Simulation summary

Task: estimate the PBEsol result for cubic GaSb.
Answer: volume 28.6 Å³ per atom

Q: What does SG4 give for AuAg5Zn6 (Cmmm)?
A: The density of states within about 0.4 eV of the Fermi level is 0.243 states/eV per atom.

Q: What does LDA give for neutral Te_Sb in SbTeI (C2/m) (36 atoms/cell)?
A: The calculated gap between filled and empty levels is 0.000 eV.

Q: What does PBEsol give for neutral Vac_Ti in Ti2V11 (R-3m) (52 atoms/cell)?
A: The density of states within about 0.4 eV of the Fermi level is 1.312 states/eV per atom.

Task: estimate the r2SCAN result for Na_Zr in rock salt ZrC (1 out of 16).
Answer: lattice constant a 4.721 Å, mean distance from the doped site to its 6 nearest neighbours 2.474 Å and change in volume per atom 0.614 %

Task: estimate the LDA result for Ru_Ir in Ba3Ir4Ge4 (I-42m) (1 out of 12).
Answer: density of states within about 0.4 eV of the Fermi level 0.560 states/eV per atom

Q: What does HLE17 give for Au_Cu in NbCo2Cu (Fm-3m) (1 out of 8)?
A: The density of states within about 0.4 eV of the Fermi level is 0.615 states/eV per atom.

Task: estimate the MACE-MPA-0 (machine-learned potential) result for La6P5S (C2/m).
Answer: volume 27.4 Å³ per atom

Q: What does TM give for a (001)-oriented surface of SrMgSn (Pnma) (thickness t = 13.1 Å)?
A: The ionization potential is 2.39 eV.

Q: What does r2SCAN give for Zr substituting for Hf (site 1 of 2) in MgHf4Se8 (R-3m) (1 in 8)?
A: The substitution energy is -0.34 eV.

Q: What does SOGGA give for neutral V_Ga (site 1 of 3) in Ba2Zn3Ga4Sn (P-4m2) (30-atom cell, chemical potentials of the pure elements) (remark: doubtful: it includes the strain energy of another functional's geometry)?
A: The defect formation energy is 1.29 eV.

Q: What does optB88-vdW give for Ag_Hg in Cd2Hg2SeTe3 (P-4m2) (1 out of 8) (remark: doubtful: it includes the strain energy of another functional's geometry)?
A: The substitution energy is 0.34 eV.

Task: estimate the HSE06 result for the (110) surface of VRu3Si2 (P4/mmm) (8.2 Å film).
Answer: net moment 0.12 μB per atom

Task: estimate the MEAM (force field) result for PdAl3 (Pnma) (remark: doubtful: it relaxed to a cell whose proportions differ from the given one's by over 8%).
Answer: volume 15.3 Å³ per atom

Task: estimate the HSE06 result for a (100) film of Ti2Al3 (about 8 Å thick ({110} on the underlying cubic axes), with Si for the outermost Al).
Answer: density of states within about 0.2 eV of the Fermi level 0.495 states/eV per atom

Task: estimate the PBEsol result for La2NiAu2 (C2/m).
Answer: lowest optical phonon at the zone centre (negative if imaginary) 35.37 cm⁻¹

Task: estimate the PET-OMat-S (machine-learned potential) result for Li_Ag in Ca2AgAl7 (P4mm) (1 out of 4).
Answer: substitution energy 0.57 eV

Q: What does HSE06 give for a (110)-oriented film of TaRh2Al (thickness ≈ 10 Å, Ga substituted for the outermost Al)?
A: The density of states within about 0.2 eV of the Fermi level is 0.517 states/eV per atom.

Task: estimate the r2SCAN+rVV10 result for neutral F_i in NaFeAlH6 (P312) (72 atoms/cell) (remark: doubtful: the cell's symmetry or starting geometry may have kept it from a lower structure).
Answer: largest spin moment on one atom 0.150 μB

Q: What does optB88-vdW give for Y3Ru3Ga8 (C2/m)?
A: The density of states within about 0.4 eV of the Fermi level is 0.528 states/eV per atom.

Task: estimate the HSE12s result for Ge substituting for P (site 2 of 5) in InAl5P5Sb (Cm) (1 in 15).
Answer: calculated widest gap near the Fermi level 0.926 eV and calculated gap between filled and empty levels 0.000 eV

Task: estimate the r2SCAN result for Ni3Sn2Bi (Cmcm).
Answer: volume 17.7 Å³ per atom

Q: What does sX-LDA give for a (100)-oriented surface of Li2AgAsS4 (I-42m) (thickness t = 11.1 Å)?
A: The calculated band gap is 2.06 eV.

Q: What does r2SCAN-L give for the (101) surface of MgSc4Ag (P4/mmm) (12.6 Å film)?
A: The density of states within about 0.2 eV of the Fermi level is 1.704 states/eV per atom.